| Formula | Space group | Method | Remark | Result | measured |
|---|---|---|---|---|---|
| ordered Ba₀.₅Sr₁.₅Zn | P4mm, No. 99 | AM05 | - | formation energy -0.09 eV/atom | - |
| RhF3 | R-3c | vdW-DF | - | formation energy -1.89 eV/atom | formation enthalpy -1.557 eV/atom (298 K) |
| Ge4 Mg2 S3 Se3 | Cm, No. 8 | PBEsol | - | lowest optical phonon at the zone centre (negative if imaginary) -33.28 cm⁻¹ | - |
| Ag1 Ga1 S4 Zn2 | I4̄2m, No. 121 | r2SCAN | - | hole mass (harmonic mean over directions) 0.602 m_e | - |
| NbRuSi2 | P4/nmm | r2SCAN | - | density 6.955 g/cm³; mean distance to the nearest neighbour 2.555 Å; lattice constant a 3.765 Å; lattice constant c 8.424 Å; mean distance from the Ru site to its 8 nearest neighbours 2.535 Å | - |
| Bi1 Hf2 Sb2 Sn1 | Cm, No. 8 | PBEsol | - | formation energy -0.33 eV/atom | - |
| Ta2Nb3W | Cmmm | revTPSS | doubtful: it includes the strain energy of another functional's geometry | formation energy -0.01 eV/atom | - |
| In1 Ir2 Sc3 | P4/mmm, No. 123 | PBEsol | doubtful | electrons' mean free path at 300 K 11.76 nm | - |
| Mo2In3Sb | Fmm2 | PBEsol | - | volume 20.7 Å³/atom | - |
| N1 W1 Zr2 | P6₃/mmc, No. 194 | r2SCAN | - | formation energy -0.69 eV/atom | - |
| Al1 Pt1 Sr2 | R3m, No. 160 | HSE06 | without LO-TO splitting | highest zone-center phonon frequency 289 cm-1 | - |
| Mn1 Pt1 Rh1 Sn1 | F4̄3m, No. 216 | rSCAN | - | density of states within about 0.2 eV of the Fermi level 0.695 states/eV per atom; mean Fermi velocity 4.759 10⁵ m/s; spin polarisation near the Fermi level -36.96 %; largest spin moment on one atom 4.067 μB | - |
| Al1 Au1 Sr2 | R3m, No. 160 | PET-OMat-S (machine-learned potential) | - | bulk modulus 19 GPa | - |
| tetragonal perovskite SrNbO₃ | I4/mcm, No. 140 | AM05 | doubtful: it includes the strain energy of another functional's geometry | formation energy -3.05 eV/atom | - |
| Ag1 Ni2 Si1 | I4/mcm, No. 140 | optB86b-vdW | - | density of states within about 0.4 eV of the Fermi level 0.506 states/eV per atom | - |
| Al1 C1 W1 Zr1 | P3̄m1, No. 164 | PBEsol | - | bulk modulus 170 GPa | - |